Calculated properties

1. amorphous SiO2 surface with an OH density of 4.1 nm⁻², etch step (*O)3SiF + H2O(g) → (*O)2SiF(OH) + *OH (H2O breaking the Si-O back bond), four-coordinate silicon site, initial bond distances 1.59 Å to fluorine and 1.60, 1.63 and 1.63 Å to oxygen, 1.45 nm² cell: transition-state theory on rev-vdW-DF2//r2SCAN+rVV10 (remark: r2SCAN+rVV10 missed its lab check on barriers; one patch of a glass that a learned potential made; one site of one small amorphous model; the reference surface relaxed to a lower form; the surface is metastable, as it has a lower form) log10 of the rate in s⁻¹ at which a free site reacts over the barrier with the gas at 1 Torr, 250 °C -5.1, log10 of the rate in s⁻¹ at which a free site reacts over the barrier with the gas at 1 Torr, 600 °C -2.5, common logarithm of the elementary-step rate constant in s⁻¹ at 25 °C, referenced to the adsorbed state -10.1, common logarithm of the elementary-step rate constant in s⁻¹ at 250 °C, referenced to the adsorbed state -0.8, common logarithm of the elementary-step rate constant in s⁻¹ at 600 °C, referenced to the adsorbed state 4.2
2. Si(111), with one H on each top Si atom, etch step (*Si)3SiH + Br2(g) → (*Si)2SiHBr + *SiBr (Br2 breaking the Si-Si back bond), 1.15 nm² cell: transition-state theory on HSE06-D3(BJ)//r2SCAN+rVV10 (remark: r2SCAN+rVV10 missed its lab check on barriers; a lower path may exist) log10 of the rate in s⁻¹ at which a free site reacts over the barrier with the gas at 1 Torr, 25 °C -10.4, log10 of the rate in s⁻¹ at which a free site reacts over the barrier with the gas at 1 Torr, 250 °C -5.0, log10 of the rate in s⁻¹ at which a free site reacts over the barrier with the gas at 1 Torr, 600 °C -2.0, common logarithm of the elementary-step rate constant in s⁻¹ at 25 °C, referenced to the adsorbed state -5.5, common logarithm of the elementary-step rate constant in s⁻¹ at 250 °C, referenced to the adsorbed state 2.2, common logarithm of the elementary-step rate constant in s⁻¹ at 600 °C, referenced to the adsorbed state 6.3
3. clean Si(001)-2×1, reaction PH3(g) → PH2* + H* (dissociative adsorption) at the two atoms of one dimer (bare Ge and bare Ge), 2.36 nm² cell: transition-state theory on rev-vdW-DF2//r2SCAN+rVV10 (remark: r2SCAN+rVV10 missed its lab check on barriers) decadic logarithm of the rate per available site in 1/s, from the gas phase over the barrier, at 1 Torr and 400 °C 2.3, decadic logarithm of the rate per available site in 1/s, from the gas phase over the barrier, at 1 Torr and 600 °C 2.3, decadic logarithm of the rate per available site in 1/s, from the gas phase over the barrier, at 1 Torr and 800 °C 2.4, decadic logarithm of the rate per available site in 1/s, from the gas phase over the barrier, at 1 Torr and 1000 °C 2.5